DFT results

Q: What does hybrid DFT (HSE06) give for Zn2TaMoO6 in P2_1/m?
A: The maximum magnitude of the atomic-sphere moment μ(Mo) is 1.70 Bohr magnetons.

Q: What does DFT (r2SCAN) give for CeRh2P2 in P4/nmm?
A: The phosphorus 3p occupation number per atom is 3.4 and the mean energy of the filled phosphorus 3p states measured from the Fermi level is -4.63 eV.

Q: What does hybrid DFT (HSE06) give for LaMgON in Pmc21?
A: The calculated band gap is 2.00 eV.

Q: What does DFT (r2SCAN) give for Cs4H4Te2O10·10H2O in P-1?
A: The cesium 5p occupation number per atom is 6.0, the mean energy of the filled cesium 5p states measured from the valence band edge is -5.72 eV, the hydrogen 1s occupation number per atom is 0.4, the mean energy of the filled hydrogen 1s states measured from the valence band edge is -6.24 eV, the tellurium 5s occupation number per atom is 0.7 and the mean energy of the filled tellurium 5s states measured from the valence band edge is -9.27 eV.